Computed values

otherwise H-terminated Si0.5Ge0.5(001)-(2×1), coherently strained to Si (−2.0% strain), reaction Cl* + H* → HCl(g) (recombinative desorption) at neighbouring atoms of two dimers in one row (Si-Cl and Ge-H), 2.36 nm² cell by r2SCAN+rVV10 (remark: a state with two lone dangling bonds may have a lower, spin-polarized form; one random arrangement of the alloy) → zero-point correction to the reaction energy (to the separated products) -0.07 eV
clean p(2×2)-reconstructed Ge(100) surface with buckled dimers, etch step (*Ge)2(*GeBr)GeBr → (*Ge)2GeBr2 + *Ge (Br moving from its neighbour; once the site has reacted with 1 Br2), 1.28 nm² cell by r2SCAN+rVV10 (remark: other bonds change too; the product isn't quite the equation's) → zero-point correction to the reaction energy -0.01 eV
Re(0001) with a terrace F density of 8.6 per nm², etch step *ReF3 + *F → ReF4(g) (the Re is an adatom, and takes F from the terrace), 1.05 nm² cell by r2SCAN+rVV10 (remark: the open-shell product is less sure) → zero-point correction to the reaction energy (to the separated products) -0.02 eV
non-crystalline SiO2 with 4.1 surface OH per nm², reaction O-H* + (O)2Zr(C5H5)(NMe2)* → (O)3Zr(C5H5)* + HNMe2 (later ligand exchange; following O-H* + ZrCp(NMe2)3 → O-Zr(C5H5)(NMe2)2* + HNMe2 and then O-H* + O-Zr(C5H5)(NMe2)2* → (O)2Zr(C5H5)(NMe2)* + HNMe2; the grafted Zr is bonded to two O of the surface), 1.45 nm² cell by r2SCAN+rVV10 (remark: may be largely strain; one patch of a glass that a learned potential made) → zero-point correction to the reaction energy (to the separated products) -0.02 eV
bare Si(001)-(2×1) surface with rebonded SB steps, reaction SiH3Cl(g) → SiH2Cl* + H* (dissociative adsorption) at two neighbouring rebonded atoms at a step's foot (bare Si and bare Si), 4.73 nm² cell by r2SCAN+rVV10 (remark: a structure isn't fully relaxed; the steps were kept buckled, though a level form with spins is lower in some methods) → zero-point correction to the reaction energy (from the separated reactants to the product) 0.05 eV
amorphous Si3N4 with 4.3 NH2 and 4.3 NH per nm², etch step (*N)SiF3 + H2O(g) → *NH + SiF3(OH)(g) (H2O breaking the last Si-N back bond; once the site has reacted with 2 HF; the site also has a dative bond to *NH2), at the Si that starts bonded to F at 1.61, F at 1.61, F at 1.63, N at 1.73 and N at 2.15 Å, whose 1.73 Å bond breaks, 1.16 nm² cell by r2SCAN+rVV10 (remark: its edge-sharing tetrahedra may be unusually reactive; one patch of a glass that a learned potential made; one site of one small amorphous model; the surface is metastable, as it has a lower form) → zero-point correction to the reaction energy (from the separated reactants to the separated products) 0.03 eV
Ag(111) with a terrace Cl density of 3.5 per nm², etch step *AgCl + *Cl → AgCl2(g) (the Ag is an adatom, and takes Cl from the terrace), 1.15 nm² cell by r2SCAN+rVV10 (remark: the open-shell product is less sure) → zero-point correction to the reaction energy (to the separated products) -0.01 eV
hydroxylated monoclinic HfO2(001) with 7.6×10¹⁴ cm⁻² bridging OH groups, reaction O-H* + Si2Cl6 → O-Si(SiCl3)Cl2* + HCl (first ligand exchange; SiCl3 = trichlorosilyl), 1.06 nm² cell by r2SCAN+rVV10 (remark: other bonds change too) → zero-point correction to the reaction energy (from the separated reactants to the separated products) -0.10 eV
hydroxylated β-Ga2O3(010) surface (5.8 terminal OH nm⁻², 5.8 bridging OH nm⁻²), reaction O-H* + O-Sn(NMe2)3* → (O)2Sn(NMe2)2* + HNMe2 (later ligand exchange; following O-H* + Sn(NMe2)4 → O-Sn(NMe2)3* + HNMe2; the grafted Sn is bonded to one O and one OH of the surface), 1.37 nm² cell by r2SCAN+rVV10 (remark: the initial surface has a lower form) → zero-point correction to the reaction energy (to the separated products) 0.08 eV
unmodified α-Al2O3(0001) surface, etch step (*Cl)2(*O)3AlCl → the surface without it + AlCl3(g) (AlCl3 leaving; once the site has reacted with 3 HCl), 1.37 nm² cell by r2SCAN+rVV10 → zero-point correction to the reaction energy (to the separated products) -0.04 eV
pristine Mo(110) surface, reaction TiCl4 → TiCl3* + Cl* (dissociative adsorption), 1.12 nm² cell by r2SCAN+rVV10 (remark: the path is probably at a poor site) → zero-point correction to the reaction energy (from the separated reactants to the product) 0.01 eV
Rh(111) with a terrace O density of 1.0 per nm², etch step *Rh + *O → RhO(g) (the Rh is an adatom, and takes O from the terrace), 0.99 nm² cell by r2SCAN+rVV10 (remark: its electronic state is in doubt; r2SCAN+rVV10's magnetism here may be an artefact; the open-shell product is less sure) → zero-point correction to the reaction energy (to the separated products) -0.04 eV